Calculations on Ga₂InScO₆ in No. 187 (superlattice, 2/2 stacking) with MACE-MPA-0 (machine-learned potential) yield a K_0 of 166 GPa.

With PET-OMat-S (machine-learned potential), we obtain for CrFeCN in P3m1 (1 + 1 superlattice) a K_0 of 201 GPa.

With MACE-MPA-0+D3(BJ) (machine-learned potential), we obtain for TiZrCl₈ in No. 2 (superlattice, 2/2 stacking) a K_0 of 14 GPa.

Calculations on MoReW₆ in No. 115 (superlattice, 1/1 stacking) with MACE-MPA-0 (machine-learned potential) yield a K_0 of 308 GPa.

Calculations on AgPb in P4/mmm (1 + 1 superlattice) with EAM (force field) (remark: doubtful) yield a K_0 of 67 GPa.

With rigid-ion Morse (force field), we obtain for rutile (TiO₂) a K_0 of 227 GPa. In the lab, TiO2 (P42/mnm) shows a bulk modulus of 206 GPa (rutile).

With PET-OMAD-S (machine-learned potential), we obtain for CuAu₃Sb₄ in No. 10 a K_0 of 92 GPa.

Calculations on Zn₃CdSe₂Te₂ in No. 156 with Stillinger-Weber (force field) yield a K_0 of 66 GPa.

With EAM (force field), we obtain for Cu₃PtNiCo in No. 156 (superlattice, 1/1 stacking) a K_0 of 148 GPa.

With PET-MAD-S 1.6 (machine-learned potential), we obtain for Zr2MoWN4 in P-6m2 (1 + 1 superlattice) a K_0 of 228 GPa.

Calculations on YLaGd₂O₆ in No. 156 (superlattice, 1/1 stacking) with SevenNet-l3i5 (machine-learned potential) yield a K_0 of 127 GPa.

With SevenNet-l3i5 (machine-learned potential), we obtain for CoMnLa₂SiGe in No. 25 (superlattice, 1/1 stacking) a K_0 of 57 GPa.

With PET-OMAD-S (machine-learned potential), we obtain for GaAlV₂Sc₂As₂ in No. 4 (superlattice, 2/2 stacking) a K_0 of 113 GPa.

With PET-OMat-S (machine-learned potential), we obtain for HgInNaSr in No. 123 (superlattice, 2/2 stacking) a K_0 of 22 GPa.

Calculations on WMoTi₂Se₂S₂ in No. 156 (superlattice, 1/1 stacking) with PET-OMAD-S (machine-learned potential) yield a K_0 of 166 GPa.

Calculations on Ni₂CrTiSb₂ in No. 160 with SevenNet-l3i5 (machine-learned potential) yield a K_0 of 126 GPa.

With PBEsol, we obtain for PbCdCs₂Br₆ in No. 123 (superlattice, 1/1 stacking) a K_0 of 24 GPa.

Calculations on BiYO₂Cl₂ in No. 99 (superlattice, 1/1 stacking) with SevenNet-0 (machine-learned potential) yield a K_0 of 61 GPa.

With MACE-MPA-0 (machine-learned potential), we obtain for Co₆VTa in No. 65 (superlattice, 1/1 stacking) a K_0 of 209 GPa.

Calculations on HfZrS2Se2 in P3m1 (1 + 1 superlattice) with rev-vdW-DF2 yield a K_0 of 39 GPa.

Calculations on ZnMgSrN₂ in No. 13 (superlattice, 2/2 stacking) with PET-OMat-S (machine-learned potential) yield a K_0 of 100 GPa.

With SevenNet-0 (machine-learned potential), we obtain for VTaC in No. 156 a K_0 of 200 GPa.

With PET-OMat-S (machine-learned potential), we obtain for Co2PdPtNi2 in P3m1 (1 + 1 superlattice) a K_0 of 195 GPa.

Calculations on Ca₂Sr₂As₂O in No. 139 (superlattice, 1/1 stacking) with MACE-MPA-0+D3(BJ) (machine-learned potential) yield a K_0 of 56 GPa.

With rigid-ion Morse (force field), we obtain for BaSrZrSnO6 in Pmmm (1 + 1 superlattice) a K_0 of 166 GPa.

Calculations on HfNbO4 in P21 with MACE-MPA-0 (machine-learned potential) yield a K_0 of 195 GPa.

Calculations on InAlZn₂P₂S₂ in No. 160 (superlattice, 1/1 stacking) with SevenNet-l3i5 (machine-learned potential) yield a K_0 of 64 GPa.

With MACE-MPA-0 (machine-learned potential), we obtain for PtPdAs₄ in No. 2 (superlattice, 1/1 stacking) a K_0 of 99 GPa.

Calculations on CoFe₂Mn in No. 187 with MEAM (force field) yield a K_0 of 178 GPa.

With SevenNet-0 (machine-learned potential), we obtain for InGaAl2O6 in Cm (1 + 1 superlattice) a K_0 of 151 GPa.

Calculations on WFeSi₂ in No. 38 with MACE-MPA-0 (machine-learned potential) yield a K_0 of 176 GPa.

Calculations on Au₃Pd₃Ir₄ in No. 47 (superlattice, 1/1 stacking) with MACE-MPA-0 (machine-learned potential) yield a K_0 of 208 GPa.